Q: What does PBEsol give for ordered AlAs<sub>0.5</sub>Sb<sub>0.5</sub> in P-4m2?
A: The shear modulus (VRH average) is 33.18 GPa, the E<sub>Hill</sub> is 84.39 GPa, the elastic modulus C<sub>11</sub> is 112.5 GPa, the elastic modulus C<sub>12</sub> is 26.23 GPa and the elastic modulus C<sub>13</sub> is 46.40 GPa.

Q: What does MACE-MPA-0 (machine-learned potential) give for In<sub>3</sub>SrLiP<sub>4</sub> in P-43m?
A: The shear modulus (VRH average) is 13.90 GPa, the E<sub>Hill</sub> is 38.37 GPa, the elastic modulus C<sub>11</sub> is 69.08 GPa, the elastic modulus C<sub>12</sub> is 45.64 GPa, the elastic modulus C<sub>44</sub> is 15.58 GPa and the polycrystalline Poisson's ratio ν (Hill average) is 0.380.

Task: estimate the SevenNet-0+D3(BJ) (machine-learned potential) result for Sc5GaN6 in C2/m.
Answer: shear modulus (VRH average) 116.8 GPa and E<sub>Hill</sub> 297.8 GPa

Q: What does MACE-MPA-0 (machine-learned potential) give for Sn<sub>8</sub>CuPd in C222?
A: The shear modulus (VRH average) is 12.28 GPa and the E<sub>Hill</sub> is 34.12 GPa.